Simulation summary

tetragonal CaLa2O2 (I4/mmm, #139) was studied in r²SCAN, where its lattice constant a equals 4.131 Å, its lattice constant c equals 18.32 Å, its density equals 3.717 g/cm³, its mean distance to the nearest neighbour equals 2.728 Å and its shortest distance between two atoms equals 2.377 Å.

Within PBEsol+DMFT, the neutral C vacancy in hexagonal CCoN2 (P6_3/mmc, #194) (32-atom cell) is found to have a largest lasting moment of a d shell in the paramagnet of 0.303 μB and a largest instantaneous moment of a d shell of 1.440 μB.

orthorhombic NiPdTi2 (Cmmm, #65) was studied in mBEEF, where its density of states within about 0.4 eV of the Fermi level equals 1.197 states/eV per atom.

A (010) slab of monoclinic AgBi2ClSe3 (P2_1/m, #11) (10.2 Å film) was studied in LDA, where its electron affinity equals 4.4 eV.

Within PBEsol+DMFT, a (100) slab of tetragonal NbNiSi (P4/nmm, #129) (3.5 Å film) is found to have a largest lasting moment of a d shell in the paramagnet of 0.127 μB, a largest instantaneous moment of a d shell of 1.740 μB and a mass enhancement of the quasiparticles of 1.172.

Within rVV10, monoclinic BiSSbSe2 (P2/m, #10) is found to have a bulk modulus of 39 GPa.

The neutral S vacancy (site 6 of 7) in monoclinic Hf2S7SeSn2 (Pm, #6) (24-atom cell, from the pure elements) was studied in PBEsol (remark: doubtful: it includes the strain energy of another functional's geometry), where its formation energy equals 1.7 eV.

Within HSE06, orthorhombic CoMoRu2 (Pmm2, #25) is found to have a volume of 13 Å³/atom.

Within TM, hexagonal InLaO3 (P6_3/mmc, #194) (remark: doubtful: it includes the strain energy of another functional's geometry) is found to have a formation energy of -2.6 eV/atom.

Within PBEsol, a (100) slab of monoclinic EuKO3Pd (C2/m, #12) (18.9 Å film) is found to have a work function of 3.0 eV.

Within MGGAC, a (10-11) slab of rhombohedral Pd2Te3 (R-3c, #167) (5.8 Å film) is found to have a work function of 5.2 eV.

A (100) slab of tetragonal GaMnNiPd (I-4m2, #119) (7.6 Å film) was studied in PBEsol+DMFT, where its calculated band gap equals 0.0 eV.